DFT results

amorphous In2O3, In atom (bonded to 7 O; to 6 O without the defect; 2.87 Å from the defect) at interstitial H (charge -1; as a hydroxyl; nearest metals In at 2.5 Å, In at 2.7 Å, In at 2.9 Å, In at 2.9 Å and In at 3.1 Å) by DFT (r2SCAN) (remark: such values missed their lab check, which had only other elements; a learned potential made the glass; the structure isn't a minimum in HSE06; it may ionize in a larger cell; metals trap two of the electrons, and in HSE06 such forms are almost never as stable as charge +1) → C_Q (e²qQ/h) of ¹¹⁵In -193 MHz, EFG asymmetry parameter η 0.56
non-crystalline In–Ga–Zn oxide with [In]:[Ga]:[Zn] = 4:2:3, In atom (bonded to 5 O; to 6 O without the defect; 2.45 Å from the defect) at an O vacancy with one H 2.2 Å away (charge -1; as H on metal; the missing O was bonded to 1 In, 1 Ga and 2 Zn; the metals nearest to the vacant site are Zn at 1.4 Å, Ga at 1.5 Å, Zn at 2.0 Å, In at 2.4 Å and Zn at 3.4 Å) by LAK on r²SCAN geometries (remark: such values missed their lab check, which had only other elements; a learned potential made the glass; it may ionize in a larger cell; metals trap two of the electrons, and in HSE06 such forms are almost never as stable as charge +1; the sign means little, as η is near 1) → C_Q (e²qQ/h) of ¹¹⁵In 270 MHz